Simulation summary

crystal & case & method & remark & result \\
\hline
bare tungsten(110) & reaction Hf(NMe2)4 → C8H23HfN4* + H* (by C-H scission; Hf(NMe2)4 = tetrakis(dimethylamido)hafnium) at a full inhibitor layer of diethyl disulfide (bound by Et2S2 → 2 C2H5S*; 2.7 per nm²), less one molecule per cell,, 1.48 nm² cell & optB88-vdW//r2SCAN+rVV10 & not checked against measurements; an unconfirmed saddle & transition-state energy (relative to the separated reactants) -0.36 eV; activation barrier (from the adsorbed state) 0.78 eV; shift of the transition-state energy by the inhibitor (inhibited less uninhibited surface, each at its best site) 2.57 eV \\
hydroxylated m-HfO2(-111) (2.3 terminal OH/nm², 2.3 bridging OH/nm²) & reaction O-H* + Ru(EtCp)2 → O-Ru(EtCp)* + EtCpH (Ru(EtCp)2 = bis(ethylcyclopentadienyl)ruthenium) at a full inhibitor layer of (dimethylamino)trimethylsilane (bound by SiMe3(NMe2) + H* → SiC3H9* + C2H7N; 3.1 per nm²), 1.31 nm² cell & optB88-vdW//r2SCAN+rVV10 & not checked against measurements; crowded by its periodic images; from a constrained structure, not a true saddle & activation barrier (from the adsorbed state) 6.26 eV \\
pristine (100) surface of TiN & reaction TiI4 → TiI3* + I* at a full inhibitor layer of aniline (bound by aniline → C6H6N* + ½ H2; 4.5 per nm²), less one molecule per cell,, 1.78 nm² cell, gas at 10 Pa & transition-state theory on optB88-vdW//r2SCAN+rVV10 & not checked against measurements; from a constrained structure, not a true saddle; the product can fall back, so it assumes a further step that takes 1 s; the top may be a constrained point on the way into the layer; with estimated vibrations & log10 of the net rate per site in s⁻¹, ignoring competing reactions (250 °C) -4.4; log10 of the net rate per site in s⁻¹, ignoring competing reactions (400 °C) -6.4; log10 of the net rate per site in s⁻¹, ignoring competing reactions (550 °C) -7.7 \\
a-SiO2 with a surface OH coverage of 4.1 per nm² & reaction O-[C3H9Si]* + TiBr4 → O-TiBr3* + [C3H9Si]Br at a full inhibitor layer of (dimethylamino)trimethylsilane (bound by SiMe3(NMe2) + H* → SiC3H9* + C2H7N; 2.8 per nm²), 1.45 nm² cell, gas at 10 Pa & transition-state theory on optB88-vdW//r2SCAN+rVV10 & not checked against measurements; one patch of a glass that a learned potential made; the slab has a lower form; with estimated vibrations & Arrhenius activation energy of the reaction from the adsorbed state (400 °C) 1.92 eV; log10 of the rate constant of the reaction from the adsorbed state in s⁻¹ (400 °C) -2.3; log10 of the reverse rate constant in s⁻¹ (400 °C) 2.6; log10 of the reaction probability per collision (400 °C) -15.2 \\
bare ruthenium(0001) & reaction HfCp2Me2 → C12H15Hf* + H* (by C-H scission; HfCp2Me2 = bis(cyclopentadienyl)dimethylhafnium) at a full inhibitor layer of (dimethylamino)trimethylsilane (bound by SiMe3(NMe2) → SiC5H14N* + ½ H2; 1.9 per nm²), less one molecule per cell,, 1.57 nm² cell, gas at 10 Pa & transition-state theory on optB88-vdW//r2SCAN+rVV10 & not checked against measurements; an unconfirmed saddle; the inhibitors move aside, over an unknown barrier; with estimated vibrations & log10 of the reaction probability per collision (250 °C) 0.0 \\
bare copper(111) & reaction [C6H6N]* + Hf(MeCp)2Me2 → Me* + [C6H6N]Hf(MeCp)2Me (Hf(MeCp)2Me2 = dimethylbis(methylcyclopentadienyl)hafnium) at a full inhibitor layer of aniline (bound by aniline → C6H6N* + ½ H2; 5.4 per nm²), less one molecule per cell,, 1.48 nm² cell, gas at 10 Pa & transition-state theory on r2SCAN+rVV10 & not checked against measurements; a surface atom is drawn up, over an unknown barrier; with estimated vibrations & Arrhenius activation energy of desorption of the gaseous product (250 °C) 1.10 eV; log10 of the prefactor of desorption of the gaseous product in s⁻¹ (250 °C) 19.0; log10 of the rate constant of desorption of the gaseous product in s⁻¹ (250 °C) 8.4 \\